DFT results

crystal, space group, case, functional, result
CoO(OH), Pnma, -, r²SCAN+rVV10, bulk modulus K 147 GPa
BaNd₂PtO₅, P4/mbm, temperature: 300, "Boltzmann equation in PET-OMat, on a structure that the potential relaxed and DFT didn't", "direction-averaged lattice thermal conductivity at 300 K from the phonon BTE with a machine-learning interatomic potential 2.27 W m-1 K-1; lattice thermal conductivity (LTC) along the highest-LTC direction, MLFF-based BTE, 300 K 2.64 W m-1 K-1; smallest principal value of the MLIP-based BTE lattice thermal conductivity tensor at 300 K 2.09 W m-1 K-1; anisotropy factor κ_lat(max)/κ_lat(min) at T = 300 K from the BTE with MLIP force constants 1.26; direction-averaged LTC in the isotopically pure limit at 300 K (MLP-based phonon BTE) 2.28 W m-1 K-1; mode-averaged relative phonon linewidth ⟨Γ/ω⟩ (MLFF + BTE, 300 K) 3.95 %"